Computed values

Calculations on a sheet of Nb2S3Se (on the lattice of Mo2S3Se) with GGA-PBE yield an average distance from each atom to its closest neighbor of 2.468 Å, a vertical height h between the lowest and highest atoms of 3.412 Å and an average distance from the Nb site to its 6 nearest neighbors of 2.483 Å. With GGA-PBE, we obtain for Ge₂N₂O (Cmc2₁, no. 36) (biaxially strained by +2% in the (100) plane, cell otherwise fixed) an average distance from each atom to its closest neighbor of 1.813 Å, a minimum first-shell distance around Ge of 1.784 Å and a d_max from Ge to its first coordination shell of 1.866 Å.